{"compound": "SiO2 layer on the (110) surface of silicon", "system": "Si atom (bonded to 3 O at 1.60 to 1.64 Å and 1 Si at 2.42 Å; 1.2 Å from the defect's centre; 1.8 Å into the amorphous SiO2 from the interface) at an O vacancy (charge 0; 0.6 Å into the amorphous SiO2 from the interface) in a stack", "method": "HSE06", "remark": "one small model of the interface", "q_Si (IAO, ground state) [e]": 1.48}